{"compound": "a-InGaZnO4 (low density, 5.53 g/cc)", "system": "O atom (neighbours Ga at 1.82 Å (which has 4 O), Zn at 1.98 Å (5 O), In at 2.14 Å (4 O); 2.4 Å from the defect) at an O vacancy (charge 0; the missing O was bonded to 1 In and 2 Ga; nearest metals Ga at 1.6 Å, In at 1.7 Å, Ga at 2.5 Å, Zn at 3.0 Å and Ga at 3.5 Å)", "method": "LAK with a full core hole on r2SCAN geometries", "remark": "such values missed their lab check; a learned potential made the glass", "chemical shift of the O K absorption edge onset vs. the same atom with the defect absent [eV]": 0.01, "shift of the intensity-weighted mean energy of the O K-edge absorption vs. the same atom with the defect absent [eV]": -0.04}
{"compound": "Cu", "space_group": "Fm-3m", "system": "(100) surface, unreconstructed", "method": "RPBE on rescaled PBEsol geometries", "remark": "not checked against measurements", "surface energy [J/m2]": 1.23, "expt.": "surface energy 1.7 J/m² (single crystal, (100) face, 300 K)"}
{"compound": "N2H4* dissociation to 2 NH2* on the Rh(111) surface covered with 2.0 CH2CHCH2 per nm²", "system": "surface cell area 1.01 nm²", "method": "r2SCAN+rVV10//rev-vdW-DF2", "remark": "not checked against measurements; the slab's lower magnetic state isn't used", "energy of reaction with all species adsorbed separately [eV]": -1.66}
{"compound": "amorphous indium gallium zinc oxide with an atomic ratio of In:Ga:Zn = 1:2:1", "system": "In atom (neighbours O at 2.14, 2.27, 2.28, 2.33 and 2.33 Å; H at 1.79 and 2.40 Å; nearest metal Ga at 3.05 Å; 1.79 Å from the defect) at an O vacancy holding two H (charge 0; as two H on metals; the missing O was bonded to 1 In, 2 Ga and 1 Zn; nearest metals Zn at 1.9 Å, Ga at 2.0 Å, In at 2.2 Å, Ga at 3.0 Å and Ga at 3.2 Å)", "method": "HSE06 on r2SCAN geometries", "remark": "such values missed their lab check, which had only other elements; a learned potential made the glass; includes a lasting rearrangement of the glass", "¹¹⁵In quadrupole coupling C_Q (eQV_zz/h) [MHz]": -382, "electric field gradient asymmetry parameter": 0.60}
{"compound": "rutile TiO2 with 2 Al for Ti and 1 O vacancy in 16 formula units", "system": "lowest arrangement found, (110) film strained 50% of the way to the lattice of MoO2, space group Cm", "method": "r2SCAN+rVV10", "remark": "not checked against measurements; the rutile cell can't hold a distortion that may lower it; for one orientation of the dopants", "theoretical bandgap energy [eV]": 2.34}
{"compound": "SiO2 (amorphous, OH surface density 4.1/nm²)", "system": "etch step (*O)Si(OH)3 + H2O(g) → *OH + Si(OH)4(g) (H2O breaking the last Si-O back bond, with a neighbouring group of the surface as the proton's relay; once the site has reacted with 2 H2O), Si site with initial Si-O bond lengths of 1.62, 1.63, 1.63 and 1.63 Å, cleavage of the 1.63 Å bond, 1.45 nm² surface cell", "method": "transition-state theory on HSE06-D3(BJ)//r2SCAN+rVV10 with a ωB97M-V cluster correction", "remark": "r2SCAN+rVV10 missed its lab check on barriers; one patch of a glass that a learned potential made; one site of one small amorphous model; the surface is metastable, as it has a lower form", "log10 of the elementary-step rate per free surface site in s⁻¹ from the gas at p = 1 Torr and T = 25 °C": -18.2, "log10 of the elementary-step rate per free surface site in s⁻¹ from the gas at p = 1 Torr and T = 250 °C": -10.2, "log10 of the elementary-step rate per free surface site in s⁻¹ from the gas at p = 1 Torr and T = 600 °C": -5.9, "log base 10 of the per-second reaction rate constant of the adsorbed species at 25 °C": -17.9, "log base 10 of the per-second reaction rate constant of the adsorbed species at 250 °C": -5.6, "log base 10 of the per-second reaction rate constant of the adsorbed species at 600 °C": 0.9}
{"compound": "gaseous B(OEt)3", "system": "name: triethoxyborane (TEB)", "method": "binary-encounter-Bethe (BEB) theory on Hartree-Fock orbitals with an ωB97M-V threshold", "remark": "not checked against measurements", "total electron ionization cross section at 12 eV [Å²]": 0.332, "total electron ionization cross section at 15 eV [Å²]": 1.59, "total electron ionization cross section at 20 eV [Å²]": 5.76, "total electron ionization cross section at 30 eV [Å²]": 12.9, "total electron ionization cross section at 50 eV [Å²]": 19.5, "total electron ionization cross section at 70 eV [Å²]": 21.4}
{"compound": "gaseous CuCp(thf)⁻", "system": "doublet, in loosely held pieces, anion of: (cyclopentadienyl)(tetrahydrofuran)copper", "method": "ωB97X-D3(BJ)", "remark": "the ion is at best metastable", "smallest Cu–C separation [Å]": 2.220, "distance between the copper and oxygen atoms [Å]": 5.806}